First-principles data

| formula | space group | system | theory | remark | result |
|---|---|---|---|---|---|
| TiMoN2 | Pmm2 | - | DFT (PBE) | doubtful | density of states within about 0.2 eV of the Fermi energy 0.082 states/eV per atom |
| MgZnO2 | P4/mmm | -1.5% uniaxial strain along [110] | DFT (PBE) | - | mean atomic volume 9.9 Å³ per atom |
| KLaTe2 | R-3m, rhombohedral | -3% uniaxial strain along [1-100], other dimensions held | DFT (PBEsol) | - | lowest q = 0 optical phonon frequency ν_opt (minus sign if imaginary) 89.36 cm⁻¹; mean clamped-ion dielectric constant 6.725; polarization-averaged long-wavelength refractive index 2.593 |
| α-Ga4GeO8 | C2/m | +2% biaxial strain in the (010) plane, other dimensions held | GFN1-xTB (tight binding) | - | energy relative to the unstrained structure 6.037 meV atom⁻¹; mean in-plane stress σ_∥ (positive = tensile) 3.896 GPa |
| KSbO2 | R-3m, rhombohedral | - | SevenNet-0 (machine-learned potential) | without LO-TO splitting | maximum zone-center phonon frequency (no LO-TO splitting) 385 cm⁻¹ |
| HoRu2Sn2 | I4/mmm, tetragonal | - | DFT (r2SCAN) | - | density of states within about 0.2 eV of the Fermi energy 1.359 states/eV per atom; DOS spin polarization near E_F -60.05 %; highest spin moment of any atom 3.570 μB |
| Ga6TeS2Se3 | P321, trigonal | -1.2% biaxial strain in the (0001) plane | HSE06@PBE | - | theoretical energy band gap 1.89 eV |
| CoAgAl2 | P4/mmm, tetragonal | at 6 GPa | DFT (PBE) | - | density of states within about 0.2 eV of the Fermi energy 0.339 states/eV per atom; mean Fermi velocity ⟨v_F⟩ 6.361 10⁵ m/s; DOS spin polarization near E_F 9.84 %; highest spin moment of any atom 0.486 μB |
| YScInN3 | Cmcm, orthorhombic | - | DFT (PBE) | - | E_f -1.05 eV/atom |
| WMoS3Te | P3m1 | -1.5% biaxial strain in the (0001) plane | GW (G0W0@LDA) | - | theoretical energy band gap 1.04 eV |
| Ga3AlO6 | Cm | -1% uniaxial strain along [010] | GFN1-xTB (tight binding) | - | energy relative to the unstrained structure 0.538 meV atom⁻¹; uniaxial normal stress (compression negative) -1.547 GPa |
| InGa3Se3S | P3m1 | +0.8% biaxial strain in the (0001) plane | PBE+D3(BJ) | - | theoretical minimum direct band gap 0.586 eV |
| W2TeO9 | Cmmm, orthorhombic | -1.2% uniaxial strain along [001] | DFT (PBEsol) | - | unit-cell edge length a 7.400 Å; lattice parameter b 12.70 Å; unit cell dimension c 3.759 Å; density 6.013 g cm⁻³; average nearest-neighbour interatomic distance 1.893 Å; shortest O–X distance (X in the first shell) 1.879 Å |
| LaBrCl2 | Pm, monoclinic | -1.5% uniaxial strain along [100] | PBE0@PBE | - | theoretical minimum direct band gap 6.904 eV |
| half-Heusler ScPdSb | - | - | DFT (PBEsol) | - | mean atomic volume 20.8 Å³ per atom |
| Cu3In5Al | P3m1, trigonal | on the lattice of Pt3In5Al | DFT (PBEsol) | - | density of states within about 0.2 eV of the Fermi energy 0.344 states/eV per atom |